Relaxed structures from a DFT study of the etch step (*Ge)2(*GeH)GeCl + HCl(g) → (*Ge)(*GeH)GeCl2 + *GeH (HCl breaking the Ge-Ge back bond) on Ge(100)-(2×1), with one H on each dimer atom

They can include metastable forms, forms that only their symmetry keeps from distorting, and reference structures, such as a clean host or a free molecule. Many lattices were held, and may come from another functional. Learned potentials proposed many of the starting structures, and made any amorphous part.

A slab (2 Cl, 56 Ge and 24 H atoms), relaxed in r2SCAN+rVV10 with the first 32 atoms held:
82
Lattice="11.3135 0 0 0 11.3135 0 0 0 27.5" pbc="T T F"
H 3.677 0.849 6.007
H 9.331 0.846 6
H 4.808 1.98 6.007
H 10.467 1.982 6
H 0.846 3.674 6
H 6.505 3.677 6.007
H 1.982 4.811 6
H 7.637 4.808 6.007
H 3.674 6.503 6
H 9.334 6.505 6.007
H 4.811 7.639 6
H 10.465 7.637 6.007
H 0.849 9.334 6.007
H 6.503 9.331 6
H 1.98 10.465 6.007
H 7.639 10.467 6
Ge 2.828 0 6.937
Ge 8.485 0 6.937
Ge 0 2.828 6.937
Ge 5.657 2.828 6.937
Ge 2.828 5.657 6.937
Ge 8.485 5.657 6.937
Ge 0 8.485 6.937
Ge 5.657 8.485 6.937
Ge 1.414 1.414 8.352
Ge 7.071 1.414 8.352
Ge 4.243 4.243 8.352
Ge 9.899 4.243 8.352
Ge 1.414 7.071 8.352
Ge 7.071 7.071 8.352
Ge 4.243 9.899 8.352
Ge 9.899 9.899 8.352
Ge 5.666 0.012 9.758
Ge 11.286 0.023 9.76
Ge 8.496 2.804 9.767
Ge 2.816 2.851 9.775
Ge 0.043 5.626 9.764
Ge 5.632 5.673 9.764
Ge 2.85 8.45 9.758
Ge 8.466 8.506 9.757
Ge 4.252 1.443 11.139
Ge 7.049 4.228 11.107
Ge 9.916 7.065 11.074
Ge 1.41 9.888 11.072
Ge 7.074 9.939 11.213
Ge 9.891 1.417 11.262
Ge 1.442 4.242 11.292
Ge 4.244 7.061 11.267
Ge 8.494 5.644 12.418
Ge 2.816 11.296 12.435
Ge 0.006 8.474 12.452
Ge 5.67 2.848 12.566
Ge 5.649 8.551 12.637
Ge 11.303 2.83 12.718
Ge 8.482 11.302 12.722
Ge 2.857 5.66 12.802
Ge 7.194 7.103 13.843
Ge 1.442 1.279 13.973
Ge 9.812 4.344 14.01
Ge 1.317 7.152 14.043
Ge 9.965 9.789 14.007
Ge 4.148 9.968 13.991
Ge 6.992 1.439 14.079
Ge 4.28 4.093 14.189
H 6.234 6.103 14.516
Ge 5.087 0.472 15.314
Ge 3.252 2.177 15.307
Ge 10.756 6.197 15.299
Ge 8.974 7.95 15.276
Ge 2.296 9.012 15.283
Ge 0.503 10.755 15.271
Ge 8.128 3.2 15.362
Ge 6.041 4.423 15.996
H 5.441 0.016 16.742
H 2.769 2.518 16.728
H 8.702 2.715 16.711
H 11.125 5.808 16.748
H 8.546 8.362 16.696
H 2.696 8.646 16.729
H 0.122 11.172 16.708
Cl 6.126 6.256 17.196
Cl 5.519 3.053 17.662

A slab (2 Cl, 56 Ge and 24 H atoms), relaxed in r2SCAN+rVV10 with the first 32 atoms held:
82
Lattice="11.3135 0 0 0 11.3135 0 0 0 27.5" pbc="T T F"
H 3.677 0.849 6.007
H 9.331 0.846 6
H 4.808 1.98 6.007
H 10.467 1.982 6
H 0.846 3.674 6
H 6.505 3.677 6.007
H 1.982 4.811 6
H 7.637 4.808 6.007
H 3.674 6.503 6
H 9.334 6.505 6.007
H 4.811 7.639 6
H 10.465 7.637 6.007
H 0.849 9.334 6.007
H 6.503 9.331 6
H 1.98 10.465 6.007
H 7.639 10.467 6
Ge 2.828 0 6.937
Ge 8.485 0 6.937
Ge 0 2.828 6.937
Ge 5.657 2.828 6.937
Ge 2.828 5.657 6.937
Ge 8.485 5.657 6.937
Ge 0 8.485 6.937
Ge 5.657 8.485 6.937
Ge 1.414 1.414 8.352
Ge 7.071 1.414 8.352
Ge 4.243 4.243 8.352
Ge 9.899 4.243 8.352
Ge 1.414 7.071 8.352
Ge 7.071 7.071 8.352
Ge 4.243 9.899 8.352
Ge 9.899 9.899 8.352
Ge 11.294 0.021 9.762
Ge 2.808 2.85 9.761
Ge 8.508 2.808 9.765
Ge 0.017 5.636 9.762
Ge 5.634 5.682 9.763
Ge 2.852 8.465 9.766
Ge 8.462 8.505 9.763
Ge 5.68 11.289 9.762
Ge 4.241 1.408 11.09
Ge 7.071 4.249 11.094
Ge 9.894 7.07 11.099
Ge 1.417 9.902 11.097
Ge 9.901 1.41 11.261
Ge 1.415 4.244 11.254
Ge 4.25 7.078 11.267
Ge 7.068 9.892 11.263
Ge 5.662 2.823 12.448
Ge 8.476 5.661 12.479
Ge 0.002 8.484 12.458
Ge 2.836 11.308 12.47
Ge 0.009 2.824 12.714
Ge 2.825 5.667 12.713
Ge 8.488 11.299 12.718
Ge 5.653 8.493 12.75
Ge 1.496 1.334 14.016
Ge 6.99 1.477 14.004
Ge 4.297 4.147 13.993
Ge 9.842 4.323 14.009
Ge 1.341 7.158 14.018
Ge 9.985 9.814 14.02
Ge 7.17 7.025 14.061
Ge 4.161 9.986 14.055
Ge 6.223 5.06 15.197
Ge 5.126 0.553 15.295
Ge 3.351 2.305 15.285
Ge 8.005 3.309 15.259
Ge 10.806 6.177 15.283
Ge 9.055 7.953 15.315
Ge 2.289 9.018 15.299
Ge 0.526 10.789 15.282
H 2.971 2.711 16.726
H 8.32 2.98 16.734
H 11.189 5.783 16.728
H 0.135 11.176 16.727
H 5.517 0.247 16.755
H 8.71 8.329 16.768
H 2.631 8.626 16.751
Cl 5.666 5.377 17.335
Cl 5.746 8.809 17.284
H 5.713 7.507 17.38

A slab (2 Cl, 56 Ge and 24 H atoms), relaxed in r2SCAN+rVV10 with the first 32 atoms held:
82
Lattice="11.3135 0 0 0 11.3135 0 0 0 27.5" pbc="T T F"
H 3.677 0.849 6.007
H 9.331 0.846 6
H 4.808 1.98 6.007
H 10.467 1.982 6
H 0.846 3.674 6
H 6.505 3.677 6.007
H 1.982 4.811 6
H 7.637 4.808 6.007
H 3.674 6.503 6
H 9.334 6.505 6.007
H 4.811 7.639 6
H 10.465 7.637 6.007
H 0.849 9.334 6.007
H 6.503 9.331 6
H 1.98 10.465 6.007
H 7.639 10.467 6
Ge 2.828 0 6.937
Ge 8.485 0 6.937
Ge 0 2.828 6.937
Ge 5.657 2.828 6.937
Ge 2.828 5.657 6.937
Ge 8.485 5.657 6.937
Ge 0 8.485 6.937
Ge 5.657 8.485 6.937
Ge 1.414 1.414 8.352
Ge 7.071 1.414 8.352
Ge 4.243 4.243 8.352
Ge 9.899 4.243 8.352
Ge 1.414 7.071 8.352
Ge 7.071 7.071 8.352
Ge 4.243 9.899 8.352
Ge 9.899 9.899 8.352
Ge 11.293 0.019 9.762
Ge 8.506 2.806 9.764
Ge 2.81 2.851 9.765
Ge 0.026 5.633 9.76
Ge 5.631 5.68 9.762
Ge 2.848 8.462 9.765
Ge 8.464 8.506 9.762
Ge 5.678 11.296 9.762
Ge 4.246 1.42 11.1
Ge 7.063 4.24 11.091
Ge 9.907 7.072 11.088
Ge 1.413 9.896 11.097
Ge 9.902 1.413 11.26
Ge 1.421 4.247 11.263
Ge 4.236 7.065 11.266
Ge 7.067 9.897 11.255
Ge 8.488 5.652 12.442
Ge 5.651 2.84 12.48
Ge 0.005 8.476 12.469
Ge 2.832 11.312 12.457
Ge 0.016 2.823 12.716
Ge 2.826 5.656 12.747
Ge 5.646 8.487 12.715
Ge 8.485 11.306 12.714
Ge 1.503 1.331 14.018
Ge 6.99 1.475 14.012
Ge 9.826 4.312 13.995
Ge 7.16 7.006 13.989
Ge 9.98 9.821 14.012
Ge 4.157 9.976 14.02
Ge 4.298 4.15 14.064
Ge 1.337 7.155 14.051
Ge 6.243 5.103 15.227
Ge 5.135 0.512 15.287
Ge 3.36 2.267 15.312
Ge 7.992 3.317 15.259
Ge 10.74 6.198 15.258
Ge 8.991 7.974 15.276
Ge 2.294 9.03 15.299
Ge 0.526 10.788 15.277
H 5.524 0.125 16.731
H 8.336 2.996 16.729
H 11.041 5.809 16.738
H 8.605 8.335 16.726
H 0.138 11.171 16.723
H 2.974 2.616 16.762
H 2.677 8.689 16.752
Cl 5.958 5.653 17.33
H 1.37 5.702 17.357
Cl 2.65 5.633 17.499

A slab (2 Cl, 56 Ge and 24 H atoms), relaxed in r2SCAN+rVV10 with the first 32 atoms held:
82
Lattice="11.3135 0 0 0 11.3135 0 0 0 27.5" pbc="T T F"
H 3.677 0.849 6.007
H 9.331 0.846 6
H 4.808 1.98 6.007
H 10.467 1.982 6
H 0.846 3.674 6
H 6.505 3.677 6.007
H 1.982 4.811 6
H 7.637 4.808 6.007
H 3.674 6.503 6
H 9.334 6.505 6.007
H 4.811 7.639 6
H 10.465 7.637 6.007
H 0.849 9.334 6.007
H 6.503 9.331 6
H 1.98 10.465 6.007
H 7.639 10.467 6
Ge 2.828 0 6.937
Ge 8.485 0 6.937
Ge 0 2.828 6.937
Ge 5.657 2.828 6.937
Ge 2.828 5.657 6.937
Ge 8.485 5.657 6.937
Ge 0 8.485 6.937
Ge 5.657 8.485 6.937
Ge 1.414 1.414 8.352
Ge 7.071 1.414 8.352
Ge 4.243 4.243 8.352
Ge 9.899 4.243 8.352
Ge 1.414 7.071 8.352
Ge 7.071 7.071 8.352
Ge 4.243 9.899 8.352
Ge 9.899 9.899 8.352
Ge 11.293 0.021 9.762
Ge 8.508 2.807 9.764
Ge 2.807 2.851 9.762
Ge 0.017 5.635 9.761
Ge 5.634 5.683 9.762
Ge 2.851 8.466 9.765
Ge 8.461 8.507 9.763
Ge 5.679 11.29 9.761
Ge 4.24 1.408 11.09
Ge 7.072 4.249 11.09
Ge 9.893 7.07 11.096
Ge 1.416 9.902 11.097
Ge 9.9 1.41 11.26
Ge 1.414 4.246 11.255
Ge 4.251 7.079 11.264
Ge 7.067 9.895 11.263
Ge 5.662 2.824 12.444
Ge 8.477 5.66 12.475
Ge 0 8.484 12.456
Ge 2.838 11.307 12.471
Ge 0.008 2.825 12.714
Ge 2.825 5.67 12.711
Ge 5.654 8.494 12.745
Ge 8.486 11.302 12.721
Ge 1.496 1.335 14.015
Ge 6.986 1.48 14.005
Ge 4.296 4.148 13.987
Ge 9.837 4.321 14.009
Ge 1.339 7.157 14.015
Ge 9.984 9.815 14.019
Ge 7.169 7.026 14.052
Ge 4.161 9.985 14.057
Ge 6.215 5.069 15.193
Ge 5.124 0.556 15.296
Ge 3.351 2.309 15.281
Ge 7.996 3.314 15.259
Ge 10.806 6.174 15.279
Ge 9.056 7.95 15.31
Ge 2.287 9.017 15.297
Ge 0.526 10.79 15.28
H 2.977 2.718 16.722
H 8.308 2.988 16.735
H 11.188 5.786 16.726
H 2.63 8.627 16.748
H 0.137 11.173 16.727
H 5.519 0.256 16.755
H 8.707 8.325 16.762
Cl 5.649 5.389 17.33
Cl 5.754 8.831 17.333
H 5.717 7.528 17.411

A slab (2 Cl, 56 Ge and 24 H atoms), relaxed in r2SCAN+rVV10 with the first 32 atoms held:
82
Lattice="11.3135 0 0 0 11.3135 0 0 0 27.5" pbc="T T F"
H 3.677 0.849 6.007
H 9.331 0.846 6
H 4.808 1.98 6.007
H 10.467 1.982 6
H 0.846 3.674 6
H 6.505 3.677 6.007
H 1.982 4.811 6
H 7.637 4.808 6.007
H 3.674 6.503 6
H 9.334 6.505 6.007
H 4.811 7.639 6
H 10.465 7.637 6.007
H 0.849 9.334 6.007
H 6.503 9.331 6
H 1.98 10.465 6.007
H 7.639 10.467 6
Ge 2.828 0 6.937
Ge 8.485 0 6.937
Ge 0 2.828 6.937
Ge 5.657 2.828 6.937
Ge 2.828 5.657 6.937
Ge 8.485 5.657 6.937
Ge 0 8.485 6.937
Ge 5.657 8.485 6.937
Ge 1.414 1.414 8.352
Ge 7.071 1.414 8.352
Ge 4.243 4.243 8.352
Ge 9.899 4.243 8.352
Ge 1.414 7.071 8.352
Ge 7.071 7.071 8.352
Ge 4.243 9.899 8.352
Ge 9.899 9.899 8.352
Ge 5.667 0.013 9.757
Ge 11.287 0.022 9.76
Ge 8.495 2.805 9.766
Ge 2.817 2.852 9.775
Ge 0.045 5.626 9.766
Ge 5.63 5.673 9.766
Ge 2.849 8.447 9.76
Ge 8.468 8.505 9.756
Ge 4.254 1.443 11.138
Ge 7.048 4.227 11.108
Ge 9.915 7.062 11.075
Ge 1.41 9.886 11.073
Ge 7.079 9.94 11.207
Ge 9.893 1.418 11.259
Ge 1.447 4.242 11.295
Ge 4.244 7.061 11.271
Ge 8.49 5.645 12.421
Ge 2.816 11.298 12.433
Ge 0.004 8.473 12.453
Ge 5.671 2.847 12.567
Ge 5.653 8.556 12.631
Ge 11.306 2.83 12.718
Ge 8.489 11.297 12.718
Ge 2.863 5.656 12.812
Ge 7.186 7.104 13.845
Ge 1.444 1.278 13.974
Ge 9.811 4.34 14.007
Ge 1.314 7.149 14.044
Ge 9.967 9.786 14.011
Ge 4.148 9.965 13.985
Ge 6.996 1.429 14.07
Ge 4.286 4.084 14.201
H 6.217 6.121 14.529
Ge 5.095 0.461 15.309
Ge 3.258 2.164 15.312
Ge 10.747 6.196 15.299
Ge 8.967 7.951 15.278
Ge 2.298 9.009 15.281
Ge 0.507 10.752 15.27
Ge 8.139 3.179 15.358
Ge 6.06 4.403 16.006
H 2.777 2.486 16.739
H 8.717 2.673 16.699
H 11.111 5.802 16.747
H 8.543 8.361 16.7
H 2.7 8.647 16.728
H 0.132 11.168 16.711
H 5.455 11.312 16.734
Cl 6.173 6.227 17.214
Cl 5.527 3.031 17.663

A slab (2 Cl, 56 Ge and 24 H atoms), relaxed in r2SCAN+rVV10 with the first 32 atoms held:
82
Lattice="11.3135 0 0 0 11.3135 0 0 0 27.5" pbc="T T F"
H 3.677 0.848 6.007
H 9.331 0.846 6
H 4.808 1.98 6.007
H 10.467 1.982 6
H 0.846 3.674 6
H 6.505 3.677 6.007
H 1.982 4.811 6
H 7.637 4.808 6.007
H 3.674 6.503 6
H 9.334 6.505 6.007
H 4.811 7.639 6
H 10.465 7.637 6.007
H 0.848 9.334 6.007
H 6.503 9.331 6
H 1.98 10.465 6.007
H 7.639 10.467 6
Ge 2.828 0 6.937
Ge 8.485 0 6.937
Ge 0 2.828 6.937
Ge 5.657 2.828 6.937
Ge 2.828 5.657 6.937
Ge 8.485 5.657 6.937
Ge 0 8.485 6.937
Ge 5.657 8.485 6.937
Ge 1.414 1.414 8.352
Ge 7.071 1.414 8.352
Ge 4.243 4.243 8.352
Ge 9.899 4.243 8.352
Ge 1.414 7.071 8.352
Ge 7.071 7.071 8.352
Ge 4.243 9.899 8.352
Ge 9.899 9.899 8.352
Ge 11.291 0.027 9.762
Ge 2.808 2.848 9.757
Ge 8.509 2.818 9.769
Ge 11.3 5.647 9.758
Ge 5.641 5.684 9.767
Ge 2.866 8.463 9.761
Ge 8.462 8.497 9.777
Ge 5.685 11.271 9.767
Ge 4.251 1.402 11.08
Ge 7.086 4.266 11.113
Ge 9.869 7.059 11.141
Ge 1.427 9.902 11.075
Ge 1.372 4.237 11.212
Ge 9.896 1.422 11.263
Ge 4.256 7.07 11.274
Ge 7.07 9.869 11.295
Ge 5.671 2.823 12.429
Ge 0.017 8.494 12.437
Ge 2.841 11.312 12.455
Ge 8.466 5.643 12.574
Ge 2.761 5.661 12.637
Ge 8.483 0.007 12.721
Ge 0.013 2.829 12.724
Ge 5.659 8.454 12.814
Ge 4.21 4.125 13.856
Ge 1.528 1.351 14.013
Ge 6.976 1.501 14.016
Ge 1.35 7.165 13.993
Ge 10.036 9.867 13.975
Ge 4.165 10 14.048
Ge 9.879 4.319 14.081
Ge 7.23 7.035 14.206
H 5.196 5.093 14.539
Ge 5.119 0.562 15.307
Ge 3.364 2.342 15.289
Ge 10.852 6.22 15.319
Ge 9.15 8.059 15.322
Ge 2.304 9.021 15.285
Ge 0.559 10.812 15.271
Ge 8.123 3.182 15.371
Ge 6.891 5.265 16.01
H 8.623 2.605 16.714
H 2.953 2.764 16.713
H -0.001 5.858 16.744
H 8.825 8.549 16.745
H 2.666 8.621 16.732
H 0.141 11.185 16.712
H 5.513 0.195 16.756
Cl 5.07 5.17 17.226
Cl 8.264 5.801 17.667
